formula, symmetry, system, theory, remark, result, experimental value
LaPt2SnP, P4/nmm, -, r²SCAN, -, formation energy -1.07 eV per atom, -
EuHCl, P4/nmm, -, HSE, -, computed band gap 2.40 eV, -
Hf2TiGeO8, Pmmm, "neutral vacancy on the Hf sublattice (V_Hf) (site 1 of 2), supercell of 36 atoms", r²SCAN, -, mean outward shift of the defect site's first shell of neighbours 0.165 Å; largest shift of a host atom 0.169 Å, -
BaNi2Si, Pmmn, "(100) slab, film thickness 4.0 Å", r²SCAN, -, surface energy 1.15 J/m², -
LaAgSeTe, R-3m, "(11-20) slab, film thickness 7.1 Å", HSE, -, computed band gap 2.07 eV, -
NbWS2Te2, -, "neutral W vacancy in a sheet, 36-atom cell", r²SCAN, -, density of states within about 0.4 eV of the Fermi level 0.402 states/eV per atom, -
Cs2Cd2OSe2, C2/m, -, r²SCAN, -, lattice constant a 13.43 Å; lattice constant b 4.380 Å; lattice constant c 8.281 Å, -
Nb4Au, C2/m, "(001) slab, film thickness 21.7 Å", DFT-LDA, -, density of states within about 0.2 eV of the Fermi level 0.945 states/eV per atom, -
USiS, P4/nmm, "(100) slab, film thickness 7.4 Å", GGA-PBEsol, -, work function 3.75 eV, -
monoclinic Ga2S3, Cc, "Rh-on-Ga substitution (Rh_Ga) (site 2 of 2), substituted fraction x = 1/12", r²SCAN+D3(BJ)-ATM, -, substitution energy 2.86 eV, -
ZrTi3NbN5, R3m, "neutral Nb vacancy, 40-atom cell, from the pure elements", SOGGA, doubtful: it includes the strain energy of another functional's geometry, formation energy 2.11 eV, -
SnSi6, Cm, "neutral vacancy on the Sn sublattice (V_Sn) (site 1 of 2), supercell of 42 atoms", vdW-DF2, doubtful, net spin moment of the cell 0.295 μB; largest spin moment on one atom 0.056 μB, -
Ti3W, Cmcm, "(001) slab, film thickness 4.4 Å", r²SCAN+SOC, -, density of states within about 0.2 eV of the Fermi level 1.480 states/eV per atom, -
Fe3Si, Fm-3m, -, GGA-PBEsol, -, lattice constant a 5.530 Å; density 7.683 g/cm³; mean distance to the nearest neighbour 2.395 Å; mean distance from Si to its 8 nearest neighbours 2.395 Å, "a = 5.655 Å (BiF3 type (D03)), density = 7.25 g/cm³ (D0_3, from lattice parameters)"
Y5TeSe5, P-1, "neutral vacancy on the Y sublattice (V_Y) (site 2 of 3), supercell of 33 atoms", r²SCAN, -, mean outward shift of the defect site's first shell of neighbours 0.036 Å; largest shift of a host atom 0.179 Å, -
Mg3Be3NiO8, C2/m, -, GGA-PBEsol, doubtful, electron effective mass 0.89 electron masses, -